Formula & Space group & Method & C46 [GPa] \\
\hline
BaLaAgO3 & P2_1/m, No. 11 & r2SCAN & -0.2 \\